DFT results

Q: What does BEEF-vdW give for cadmium-site niobium ($\mathrm{Nb_{Cd}}$) in wurtz-stannite Cu$_2$CdSiS$_4$ (1 out of 4) (remark: doubtful: it includes the strain energy of another functional's geometry)?
A: The substitution energy E$_{sub}$ is 1.79 eV.

Q: What does r2SCAN give for a Ba$_2$CaMoO$_6$(010) slab (space group #12) (8.8 Å thick layer)?
A: The ionisation energy is 5.34 eV.

Task: estimate the PBEsol result for a neutral vacancy on the gallium sublattice ($\mathrm{V_{Ga}}$) in a sheet of GaSF (supercell of 48 atoms) (remark: doubtful).
Answer: EA 6.43 eV

Q: What does SevenNet-0 (machine-learned potential) give for MoMn$_2$Ga (space group #123)?
A: The enthalpy of formation is -0.08 eV per atom.